Simulation summary

According to r2SCAN+rVV10, a single H adatom on Al(110) (remark: this method missed its lab check on barriers) has a hopping diffusion barrier in the easiest direction of 0.292 eV and a hopping diffusion barrier in the second easiest direction of 0.425 eV.

According to rev-vdW-DF2, a single In adatom on clean Si(100)-p(2×2) with buckled dimers (remark: the same calculation in r2SCAN+rVV10 missed its lab check on barriers; the search for paths was incomplete) has a hopping diffusion barrier in the easiest direction of 0.243 eV and a hopping diffusion barrier in the second easiest direction of 0.318 eV.

According to GGA-PBEsol, a single F adatom on monolayer MoTe2 (remark: the same calculation in r2SCAN+rVV10 missed its lab check on barriers) has a hopping diffusion barrier in the easiest direction of 0.145 eV.

According to RPBE, a H monomer on Au(100) (remark: the same calculation in r2SCAN+rVV10 missed its lab check on barriers) has a hopping diffusion barrier in the easiest direction of 0.242 eV.